Calculated properties

[r2SCAN] m-ZrO2, Cr incorporated on the Zr sublattice, spin state with total moment 1 μB for defect charge +1 and 2 μB for defect charge 0 (remark: the host also self-traps holes; such energies were too low in their lab check): vertical valence-band-to-defect transition energy, initial charge +1 = 1.72 eV